Computed values

* low-density amorphous InGaZnO$_{4}$ (5.24 g/cm³), O atom (bonded to 1 Ga and 2 Zn; 3.15 Å from the defect) at interstitial H (charge -1; as a hydroxyl; nearest metals Zn at 2.4 Å, Zn at 2.5 Å, Zn at 2.6 Å, In at 3.1 Å and Ga at 3.3 Å): DFT-r2SCAN (remark: not checked against measurements; a learned potential made the glass; metals trap two of the electrons, and in HSE06 such forms are almost never as stable as charge +1; includes a lasting rearrangement of the glass; without the cell's charged background, about 0.2 eV higher per unit of positive charge; with the core hole its sign may differ) initial-state contribution to the O 1s binding energy shift from the average over O atoms in the defect-free film -0.17 eV, initial-state chemical shift of the O 1s XPS binding energy from the same atom's defect-free value 0.33 eV